Task: estimate the PBE result for a neutral H interstitial in RhO2 (space group P42/mnm) (24-atom cell).
Answer: density of states within about 0.4 eV of the Fermi level 0.559 states/eV per atom

Task: estimate the PBEsol result for Nb3MoN4 (space group Pmm2).
Answer: density of states within about 0.4 eV of the Fermi level 0.249 states/eV per atom

Q: What does r2SCAN give for Ti3Mo3Al11Ga (space group Cm) (middle dopant pair) (remark: doubtful: the cells may differ in a second way, such as a distortion that only some of them made, so their differences needn't come from the stated change)?
A: The density of states within about 0.4 eV of the Fermi level is 0.552 states/eV per atom.

Task: estimate the r2SCAN result for a neutral Y-on-Pb antisite in YAuPb (space group F-43m) (24-atom cell) (remark: doubtful).
Answer: density of states within about 0.4 eV of the Fermi level 0.240 states/eV per atom